First-principles data

At the r²SCAN on a learned potential's paths level, migration of the ruthenium vacancy in ZrCoRu2B (space group P4/mmm) (path: the easiest) shows a migration energy of 3.26 eV.

At the r2SCAN level, migration of the hafnium vacancy in monoclinic HfO2 (q=-4) (remark: not checked against measurements) shows an E_mig for one 3.42 Å hop (second-shortest jump length) of 3.06 eV.

According to HSE06, Co migration by the interstitial mechanism in SiC (space group F-43m) (3C, charge +1, unpaired electrons: 2) has a 3D migration barrier of 2.15 eV.

According to HSE06, zirconium diffusing interstitially in hexagonal BN (q=+2, unpaired electrons: 2) has an energy barrier for migration within the (0 0 1) plane of 0.92 eV.

At the r2SCAN level, La migration by the vacancy mechanism in La2O3 (hexagonal, charge -3) (remark: not checked against measurements) shows an E_mig for one 3.85 Å hop (second-shortest jump length) of 1.61 eV.

At the HSE06 level, titanium diffusing interstitially in bulk 2H-WSe2 (q=+2, unpaired electrons: 2) (remark: r2SCAN's barrier changed by -0.13 eV from the smaller supercell to the larger, so it may not be converged in the cell's size) shows an energy barrier for migration within the (0 0 1) plane of 0.99 eV.

At the HSE06 level, cobalt diffusing interstitially in bixbyite Sc2O3 (q=+3) (remark: r2SCAN's barrier changed by -0.30 eV from the smaller supercell to the larger, so it may not be converged in the cell's size; At the highest saddle the closed shell isn't the lowest electronic state; If the spin changes on the way, to 2 unpaired electrons, the barrier in r2SCAN in the smaller cell could be as low as 2.16 eV; If the spin changes on the way, to 4 unpaired electrons, the barrier in r2SCAN could be as low as 2.07 eV; If the spin changes on the way, to 4 unpaired electrons, the barrier in HSE06 could be as low as 1.94 eV) shows a 3D migration barrier of 2.96 eV.

According to r2SCAN, B migration by the interstitial mechanism in LiTaO3 (rhombohedral, charge +3) (remark: this method missed its lab check) has an activation energy for migration along [1 2 -1] of 1.21 eV.